Calculations on a Si substitutional on Ta (SiTa) in tantalum monocarbide (TaC) in Fm-3m (rich limits set by the pure elements or spontaneous vacancies, ignoring other compounds) with RPBE on r2SCAN geometries (remark: not checked against measurements) yield an E_sol(Si), Ta-rich, μ_Si = E_bulk(Si) of 2.41 eV and an E_sol(Si), C-rich, μ_Si = E_bulk(Si) of 2.00 eV.
With PBE0-D3(BJ)//ωB97X-D3(BJ), we obtain for the gas-phase dissociative ionization e⁻ + tBuI → CH3CICH3 + CH3⁺ + 2 e⁻ (parent molecule: tert-butyl iodide) a thermochemical onset at 0 K of 13.52 eV.
With r2SCAN+rVV10//rev-vdW-DF2, we obtain for the reaction CH2* → CH* + H* on Si-terminated ZrSi2(021) (axes c < a < b) (remark: the same calculation in rev-vdW-DF2 missed its lab check) an activation energy from the adsorbed reactant of 0.88 eV.
With RPBE//rev-vdW-DF2, we obtain for SiN* → N* + Si* on Al-terminated Al3Ta(110) an activation energy from the adsorbed reactant of 0.83 eV.
With RPBE, we obtain for Ag segregated at the Σ7 (321)[-111] symmetric tilt grain boundary in fcc Cu (one solute atom per 0.96 nm²) (remark: only its sign in r2SCAN was checked against measurements) a change in ideal work of separation per segregant atom, Rice-Wang thermodynamic model, segregant remaining at its as-fractured site (negative if embrittling) of -0.03 eV.
With scalar-relativistic r2SCAN, we obtain for the Ru–Xe pair (neutral atoms, isolated) (lowest electronic state found, relative to the separate atoms) (remark: not checked against measurements) an interatomic potential at 0.35 Å of 8923.2 eV, an interatomic potential at 0.4 Å of 6163.6 eV, an interatomic potential at 0.45 Å of 4455.4 eV, an interatomic potential at 0.5 Å of 3313.9 eV, an interatomic potential at 0.6 Å of 1891.6 eV and an interatomic potential at 0.7 Å of 1094.7 eV.
Calculations on a single F atom inserted into amorphous TaN (mean over cells) with r2SCAN on a learned potential's geometries (remark: a learned potential made the glass; too high, as those sites weren't relaxed in DFT) yield a median energy of its other sites above the most stable of 2.70 eV.
Calculations on F_i at the asymmetric 70° GB (10 -6 -4 1)/(8 -6 -2 -9), hcp Ru (site ranked 26 of 79 from the most stable by a learned potential, 0.99 solute atoms per nm²) with r2SCAN (remark: not checked against measurements; it moved off that site as it relaxed) yield a segregation energy vs. lowest-energy bulk site in Ru (E_seg < 0: bound) of -2.21 eV.